Simulation summary

PBEsol run on AgCuCdSiSe4 in I-4 finished: Voigt–Reuss–Hill shear modulus = 19.97 GPa, Young's modulus (Voigt–Reuss–Hill average) = 54.26 GPa, elastic constant C11 = 83.21 GPa, elastic constant C12 = 57.49 GPa, elastic constant C13 = 55.07 GPa
rVV10 run on Pb2ZnO2I2 in C2/m finished: Voigt–Reuss–Hill shear modulus = 17.70 GPa, Young's modulus (Voigt–Reuss–Hill average) = 45.80 GPa, ν_VRH = 0.294
SevenNet-l3i5 (machine-learned potential) run on cubic Li6NO5I in F-43m finished: Voigt–Reuss–Hill shear modulus = 31.78 GPa, Young's modulus (Voigt–Reuss–Hill average) = 79.44 GPa, elastic constant C11 = 99.63 GPa, elastic constant C12 = 29.51 GPa, elastic constant C44 = 29.77 GPa, ν_VRH = 0.250
SevenNet-0 (machine-learned potential) run on tetragonal Hf2V2C3 in I4/mmm finished: Voigt–Reuss–Hill shear modulus = 103.6 GPa, Young's modulus (Voigt–Reuss–Hill average) = 264.8 GPa, elastic constant C11 = 423.1 GPa, elastic constant C12 = 60.83 GPa, elastic constant C13 = 102.0 GPa, elastic constant C33 = 414.5 GPa